{"formula": "CsNa₃Rb₂Sb₂", "sg": "R3̄m", "xc": "PBEsol+D3(BJ)", "remark": "without LO-TO splitting", "ω_max(Γ) [cm⁻¹]": 274}
{"formula": "AgS₄Sn₂Y", "sg": "P2/m", "xc": "r2SCAN meta-GGA", "remark": "without LO-TO splitting", "ω_max(Γ) [cm⁻¹]": 281}
{"formula": "ScTiNi4", "sg": "F-43m", "xc": "r2SCAN meta-GGA", "remark": "without LO-TO splitting", "ω_max(Γ) [cm⁻¹]": 371}
{"formula": "Nb₆PdTa", "sg": "I4/mmm", "xc": "PET-MAD-S 1.6 (machine-learned potential)", "remark": "without LO-TO splitting", "ω_max(Γ) [cm⁻¹]": 208}
{"formula": "Ta2WNi", "sg": "P4/mmm", "xc": "r2SCAN meta-GGA", "remark": "without LO-TO splitting", "ω_max(Γ) [cm⁻¹]": 205}
{"formula": "stannite-type CuInS₄Zn₂", "case": "+2.4% axial strain in the [110] direction", "xc": "DFT (PBEsol)", "remark": "without LO-TO splitting", "ω_max(Γ) [cm⁻¹]": 330}
{"formula": "SrSbNO2", "sg": "Ima2", "xc": "DFT (PBEsol)", "remark": "without LO-TO splitting", "ω_max(Γ) [cm⁻¹]": 843}
{"formula": "CInLa₂Ni", "sg": "P4/mmm", "xc": "DFT (PBEsol)", "remark": "without LO-TO splitting", "ω_max(Γ) [cm⁻¹]": 764}
{"formula": "LuInSe2", "sg": "R3m", "xc": "r2SCAN meta-GGA", "remark": "without LO-TO splitting", "ω_max(Γ) [cm⁻¹]": 168}
{"formula": "ordered W₀.₅Mo₀.₅Pt₂", "sg": "P4/mmm", "case": "+2.4% axial strain in the [001] direction", "xc": "DFT (PBEsol)", "remark": "without LO-TO splitting", "ω_max(Γ) [cm⁻¹]": 230}
{"formula": "NaLa2C3O9F", "sg": "P-6m2", "xc": "DFT (PBEsol)", "remark": "without LO-TO splitting", "ω_max(Γ) [cm⁻¹]": 1478}
{"formula": "AlGaTaTi", "sg": "Pmmm", "xc": "DFT (PBEsol)", "remark": "without LO-TO splitting", "ω_max(Γ) [cm⁻¹]": 332}
{"formula": "Be₂Hg₂STe₃", "sg": "Pmm2", "case": "-1% equibiaxial strain in (001)", "xc": "PET-OMAD-S+D3(BJ) (machine-learned potential)", "remark": "without LO-TO splitting", "ω_max(Γ) [cm⁻¹]": 518}
{"formula": "GeO₃Zn ilmenite", "case": "+1.5% equibiaxial strain in (112̄0)", "xc": "DFT (PBEsol)", "remark": "without LO-TO splitting", "ω_max(Γ) [cm⁻¹]": 673}
{"formula": "Ba₃Ga₂O₆", "sg": "I4/mmm", "xc": "SevenNet-0 (machine-learned potential)", "remark": "without LO-TO splitting", "ω_max(Γ) [cm⁻¹]": 552}
{"formula": "FGaSe", "sg": "C2/m", "xc": "SevenNet-l3i5+D3(BJ) (machine-learned potential)", "remark": "without LO-TO splitting", "ω_max(Γ) [cm⁻¹]": 460}